First-principles data

r2SCAN predicts that Al replacing Mo at the coincidence heterointerface of the tetragonal polymorph of MoSi₂, (110) face, and the N-terminated (0001) face of WC-prototype TaN (solute on the most compressed Mo site, one per 0.71 nm², 4:9 cell match, 0.1° rotation, TaN strain 2.8% and 2.5%) (remark: not checked against measurements; an idealized interface, with no sites tried inside the TaN; may not be fully relaxed; it has split into two defects; the solute relaxes over 1 Å off that site) has an E_seg relative to a substitutional site in bulk MoSi₂ (negative if bound) of -4.31 eV. r2SCAN predicts that Ni substituting for Si at the coincidence interface of tetragonal MoSi₂(110) with Ti-terminated TiN(111) (one solute per 0.71 nm² of interface, lattice-matched at 4:9 surface cells with a 0.1° twist, mismatch strain of 0.9% and 0.6% taken up by TiN) (remark: not checked against measurements; an idealized interface, with no sites tried inside the TiN) has an energy change on moving the solute from a substitutional site in bulk MoSi₂ to the most stable segregation site of -0.74 eV. RPBE gives MoSi₂ (C11b), (114)[11̄0] symmetric tilt GB, Co on Mo site (solute coverage of one atom per 0.81 nm²) (remark: not checked against measurements) an energy change on moving the solute from a substitutional site in bulk MoSi₂ to the most stable segregation site of -1.68 eV.